Formula & Space group & Case & Functional & Result \\
\hline
Mg2ZnAl & P4mm, no. 99 & - & WC & D(E) averaged from about 0.2 eV below to about 0.2 eV above EF 0.399 states/eV per atom; mean Fermi velocity ⟨vF⟩ 8.692 10⁵ m/s \\
AgZn5 & F-43m, no. 216 & - & HSE12s & D(E) averaged from about 0.2 eV below to about 0.2 eV above EF 0.225 states/eV per atom \\
Ti3Ru & Fm-3m, no. 225 & under an applied pressure of 5 GPa & SCAN & D(E) averaged from about 0.2 eV below to about 0.2 eV above EF 0.760 states/eV per atom; mean Fermi velocity ⟨vF⟩ 4.082 10⁵ m/s; spin polarisation in the vicinity of the Fermi level -9.66 %; largest atomic spin magnetic moment 1.365 μB \\
CrSn2 & P6222, no. 180 & (0001) plane strained biaxially by +1.5% & GGA-PBEsol & D(E) averaged from about 0.2 eV below to about 0.2 eV above EF 0.704 states/eV per atom; spin polarisation in the vicinity of the Fermi level 8.57 %; largest atomic spin magnetic moment 2.579 μB; energy difference ΔE with respect to the unstrained lattice 3.419 meV per atom; mean biaxial stress (tension positive) 2.001 GPa \\